| Crystal | Symmetry | Theory | Result | observed |
|---|---|---|---|---|
| TiNb2O6 | P321 | r2SCAN meta-GGA | ρ 5.42 g/cm^3; formation energy ΔE$_{cp}$ relative to the most competing phases 49 meV per atom; cohesive energy 6.77 eV atom⁻¹; density of states at the Fermi energy 0.40 per eV per atom | - |
| NbVC$_2$ | R-3m, No. 166 | r2SCAN meta-GGA | ρ 6.88 g/cm^3; formation energy ΔE$_{cp}$ relative to the most competing phases 84 meV per atom; cohesive energy 7.12 eV atom⁻¹; density of states at the Fermi energy 0.39 per eV per atom | - |
| NiZrSe$_5$ | P2$_1$/m, No. 11 | r2SCAN+rVV10 | ρ 5.85 g/cm^3; formation energy ΔE$_{cp}$ relative to the most competing phases 32 meV per atom; cohesive energy 4.31 eV atom⁻¹; density of states at the Fermi energy 0.21 per eV per atom | - |
| Cs$_2$RbIn$_6$ | P4/mmm, No. 123 | r2SCAN meta-GGA | ρ 4.32 g/cm^3; formation energy ΔE$_{cp}$ relative to the most competing phases 50 meV per atom; cohesive energy 2.07 eV atom⁻¹; density of states at the Fermi energy 0.27 per eV per atom | - |
| CaSeO$_4$ | C2/c, No. 15 | r2SCAN meta-GGA | ρ 4.60 g/cm^3; formation energy ΔE$_{cp}$ relative to the most competing phases 320 meV per atom; cohesive energy 4.16 eV atom⁻¹ | CaSeO4 (tetragonal, I41/a): density 3.93 g/cm³ |
| Lu$_3$Be$_2$Si$_3$ | Cmcm, No. 63 | r2SCAN meta-GGA | ρ 7.76 g/cm^3; formation energy ΔE$_{cp}$ relative to the most competing phases 136 meV per atom; cohesive energy 4.90 eV atom⁻¹; density of states at the Fermi energy 0.33 per eV per atom | - |
| NaAgNi$_3$O$_8$ | R-3m, No. 166 | r2SCAN+U | ρ 4.34 g/cm^3; formation energy ΔE$_{cp}$ relative to the most competing phases 165 meV per atom | - |
| CoRhBi$_2$ | P-3m1, No. 164 | r2SCAN+rVV10 | ρ 11.73 g/cm^3; formation energy ΔE$_{cp}$ relative to the most competing phases 226 meV per atom; cohesive energy 3.92 eV atom⁻¹; density of states at the Fermi energy 0.63 per eV per atom | - |
| Mn2GaSn | P4/mmm | r2SCAN meta-GGA | ρ 7.47 g/cm^3; cohesive energy 3.17 eV atom⁻¹; density of states at the Fermi energy 0.427 per eV per atom | - |
| MoN$_2$ | P6$_3$/mmc, No. 194 | r2SCAN+rVV10 | ρ 7.31 g/cm^3; cohesive energy 5.69 eV atom⁻¹ | - |
| MnFe$_3$O$_2$(PO$_4$)$_2$ | P-1, No. 2 | r2SCAN+U | ρ 4.06 g/cm^3 | - |
| Cu$_2$RuO$_3$ | P-1, No. 2 | r2SCAN meta-GGA | ρ 6.70 g/cm^3; formation energy ΔE$_{cp}$ relative to the most competing phases 43 meV per atom; cohesive energy 4.58 eV atom⁻¹; density of states at the Fermi energy 0.14 per eV per atom | - |
| SrGeRuO5 | C2/c | r2SCAN meta-GGA | ρ 5.52 g/cm^3; formation energy ΔE$_{cp}$ relative to the most competing phases 18 meV per atom; cohesive energy 5.28 eV atom⁻¹ | - |
| CaBi(PO$_4$)Cl$_2$ | P-1, No. 2 | r2SCAN meta-GGA | ρ 4.06 g/cm^3; formation energy ΔE$_{cp}$ relative to the most competing phases 32 meV per atom; cohesive energy 4.72 eV atom⁻¹ | - |
| LiBe$_4$N$_3$ | R-3m, No. 166 | r2SCAN meta-GGA | ρ 2.52 g/cm^3; formation energy ΔE$_{cp}$ relative to the most competing phases 22 meV per atom; cohesive energy 5.01 eV atom⁻¹ | - |
| Y$_3$B | I4/mmm, No. 139 | r2SCAN meta-GGA | ρ 4.25 g/cm^3; formation energy ΔE$_{cp}$ relative to the most competing phases 228 meV per atom; cohesive energy 4.65 eV atom⁻¹; density of states at the Fermi energy 0.69 per eV per atom | - |